Simulation summary

cubic Cs3 F6 Gd1 (Ia-3); hybrid DFT (HSE06); theoretical band gap 6.92 eV
tetragonal Ir8 Tl1 W1 (I4/mmm); DFT (r2SCAN); theoretical band gap 0.00 eV
monoclinic Ge1 O6 Zr2 (P2/c); hybrid DFT (HSE06); theoretical band gap 5.43 eV
rhombohedral Mo3 Re2 W3 Zr4 (R-3m); DFT (r2SCAN); theoretical band gap 0.00 eV
trigonal B6 Hf4 In2 N2 Pb1 Ti3 (P3m1); DFT (r2SCAN); theoretical band gap 0.00 eV
RbScW2O8 (P2/c); r2SCAN+rVV10; theoretical band gap 3.63 eV
rhombohedral K2 O9 Si4 (R3m); hybrid DFT (HSE06); theoretical band gap 5.65 eV
In2TeSe (R3m); hybrid DFT (HSE06); theoretical band gap 1.21 eV
monoclinic Ba1 O11 Ti5 (P2<sub>1</sub>/c); hybrid DFT (HSE06); theoretical band gap 4.29 eV
hexagonal Cu1 O2 Tm1 (P6<sub>3</sub>/mmc); hybrid DFT (HSE06) (remark: 4f levels left out); theoretical band gap 3.99 eV
trigonal Ca11 Ga2 Mg21 Na2 O36 (P3m1); PBE0; theoretical band gap 5.71 eV
SrAg6As2 (P4/mmm); DFT (r2SCAN); theoretical band gap 0.00 eV
HgCd3In8Se16 (P-4); DD-r2SCANH with spin-orbit coupling; theoretical band gap 1.90 eV
orthorhombic O3 Si1 Sr1 (Cmcm); hybrid DFT (HSE06); theoretical band gap 6.44 eV
rhombohedral Ge2 Li12 S5 (R-3m); r2SCANh; theoretical band gap 1.60 eV
orthorhombic Co2 Mo1 Si2 Ti1 (Pmn2<sub>1</sub>); hybrid DFT (HSE06); theoretical band gap 0.00 eV